First-principles data

PBEsol+DMFT run on HfRu2P2 (I4/mmm) finished: largest paramagnetic-state d-shell local moment at long times = 0.007 μB, largest unscreened (instantaneous) d-shell local moment = 1.426 μB, m*/m_band = 1.059
DFT (PBEsol) run on BaCdOPo (P63mc), +0.75% biaxial strain in the (10-10) plane (remark: doubtful) finished: ε_s = 14.6
DFT (PBEsol) run on Mg2FeH6 (Fm-3m), at 5 GPa finished: Poisson's ratio from the Hill-averaged bulk and shear moduli = 0.214, longitudinal acoustic velocity (polycrystalline average) = 8.141 km/s, S-wave velocity of the polycrystalline material = 4.912 km/s, Debye temperature (elastic) = 857.8 K
DFT (r2SCAN) run on MgCdO2 (Pmmn, #59) finished: mass density = 6.194 g/cm3, mean distance to the closest neighbouring atom = 2.143 Å, a-axis lattice constant = 3.119 Å, unit-cell edge length b = 4.513 Å, lattice parameter c = 6.427 Å, shortest interatomic distance involving Cd = 2.262 Å